- K₁₆Na₁₆HfO₃(TeO₃)₁₅ in P3, trigonal: r2SCAN ρ_calc 3.78 g/cm³, formation energy ΔE_cp relative to the most competing phases 62 meV/atom, crystal binding energy relative to isolated atoms 3.81 eV per atom
- Co₂P₅O₁₆ in P2/c, monoclinic: r2SCAN ρ_calc 3.05 g/cm³, crystal binding energy relative to isolated atoms 5.10 eV per atom
- Dy₃Lu₂Se₇ in C2/m, monoclinic: r2SCAN ρ_calc 7.66 g/cm³, formation energy ΔE_cp relative to the most competing phases 24 meV/atom, DOS at E_F 0.12 per eV per atom
- orthorhombic samarium aluminate: r2SCAN ρ_calc 7.17 g/cm³, formation energy ΔE_cp relative to the most competing phases -39 meV/atom; vs measured: density 7.18 g/cm³ (perovskite)
- SrCoAl₄ in Cmcm, orthorhombic: r2SCAN ρ_calc 3.78 g/cm³, crystal binding energy relative to isolated atoms 3.72 eV per atom, DOS at E_F 0.428 per eV per atom
- MgSb₂Te₄ in R3̄m, rhombohedral: r2SCAN ρ_calc 5.72 g/cm³, formation energy ΔE_cp relative to the most competing phases 22 meV/atom, crystal binding energy relative to isolated atoms 2.64 eV per atom
- TiV₅C₄ in C2/m, monoclinic: PBEsol ρ_calc 5.66 g/cm³, formation energy ΔE_cp relative to the most competing phases 72 meV/atom, DOS at E_F 0.60 per eV per atom
- LiGeSbTe₃ in P1, triclinic: r2SCAN+rVV10 ρ_calc 5.73 g/cm³, formation energy ΔE_cp relative to the most competing phases 24 meV/atom, crystal binding energy relative to isolated atoms 3.01 eV per atom
- Li₃LaPd₂ in C2/m, monoclinic: r2SCAN ρ_calc 5.49 g/cm³, formation energy ΔE_cp relative to the most competing phases 5 meV/atom, crystal binding energy relative to isolated atoms 3.27 eV per atom, DOS at E_F 0.39 per eV per atom
- C₄H₆O₃ in P2₁/c, monoclinic: r2SCAN+rVV10 ρ_calc 1.63 g/cm³, formation energy ΔE_cp relative to the most competing phases 209 meV/atom, crystal binding energy relative to isolated atoms 4.64 eV per atom
- L21 Co₂FeAl: r2SCAN ρ_calc 7.36 g/cm³, formation energy ΔE_cp relative to the most competing phases -8 meV/atom, crystal binding energy relative to isolated atoms 4.82 eV per atom, DOS at E_F 0.23 per eV per atom
- Ca₁₆N₈ClF₇ in P1̄, triclinic: HSE06 ρ_calc 2.98 g/cm³, formation energy ΔE_cp relative to the most competing phases 20 meV/atom